Simulation summary

We ran LAK on r2SCAN geometries on a Ga atom (bonded to 5 O; 2.46 Å from the defect) at interstitial H (charge +1; as a hydroxyl; nearest metals Ga at 2.4 Å, Ga at 2.5 Å, Ga at 2.5 Å, Ga at 2.6 Å and Zn at 2.8 Å) in low-density a-InGaZnO4 (ρ = 5.24 g/cm³) (remark: such values missed their lab check; a learned potential made the glass) and found that its nuclear quadrupole coupling constant C_Q of ⁷¹Ga is -13.0 MHz.